formula, system, method, remark, nearest-neighbor Co–C distance (3 C atoms) [Å], d(Co–C) for the 4th nearest C atom [Å]
β-carborundum, "Co dopant on a Si site, charge-neutral, 1 unpaired spin", r2SCAN, "rough, as its spin state depends on the k-points", 1.92, 1.93